Computed values

A neutral F interstitial in Al6P2As3Sb (Pmm2) (24-atom cell) was studied in HSE06, where its calculated widest gap near the Fermi level equals 0.797 eV and its calculated gap between filled and empty levels equals 0.000 eV.
Within TASK, Mg2HfZrN4 (P2/m) is found to have a calculated widest gap near the Fermi level of 1.953 eV and a calculated gap between filled and empty levels of 1.953 eV.
Neutral v_{O} (site 6 of 8) in HfSn₃O₈ (Cm, no. 8) (periodic cell with 36 atoms) was studied in DD-r²SCANH, where its calculated widest gap near the Fermi level equals 3.697 eV and its calculated gap between filled and empty levels equals 3.697 eV.
In substituting for Si in petedunnite (CaZnSi2O6) (C2/c) (1 in 8) was studied in DD-r²SCANH (remark: doubtful), where its calculated widest gap near the Fermi level equals 4.349 eV.